compound  symmetry  case  functional  remark  result
protonolysis reaction Hf(OH)Cl3(g) + H2O(g) → Hf(OH)2Cl2(g) + HCl(g)  -  -  r²SCAN-D4//ωB97X-D3(BJ)  the same calculation in ωB97M-V missed its lab check on transition metals' reaction enthalpies  enthalpy of reaction at 298 K 21.6 kJ mol⁻¹
ScAl  Pm-3m, #221  freestanding nanowire (growth direction [110], diameter 0.78 nm), 12 atoms/cell, cell formula Al6Sc6, 300 K, I ∥ wire axis, site-projected within atomic spheres  DFT (r2SCAN)  magnetic here, unlike the bulk, perhaps spuriously  relative contribution of under-coordinated atoms to the ballistic conductance 99.0 %